Calculated properties

Calculations on Pd_Zr in baddeleyite (ZrO2) (charge -3, spin 1/2, about C1 symmetry, nucleus: Zr with 7 O at 2.06 to 2.32 Å, 2.93 Å from the atom with the most spin) with HSE06 hybrid DFT (remark: not checked against measurements) yield an e²qQ/h (⁹¹Zr) of 19.0 MHz and a ηQ of 0.49.